Calculations on the initial uptake of MoO2Cl2 after the inhibitor butylphosphonic acid (100 Pa; a full layer wherever it stays) on Ru(0001) (clean) vs. a-HfO₂ (6.7 OH nm⁻²) (under 10 Pa of precursor) with transition-state theory on optB88-vdW//r2SCAN+rVV10 (no better than guessing on published processes) (remark: r2SCAN+rVV10 missed its lab check on sticking probabilities; first steps on ideal surfaces, not a film's selectivity; one patch of a glass that a learned potential made; the limits are for a further step that takes 1 s or no time; this approach missed its lab check on selectivity; uptake on HfO2 is rough) yield a log10 uptake-rate ratio, Ru(0001) over HfO₂, at 250 °C (lower bound) of -9.3 and an upper limit of the common logarithm of the uptake rate on Ru(0001) divided by that on HfO₂, 250 °C of 2.1.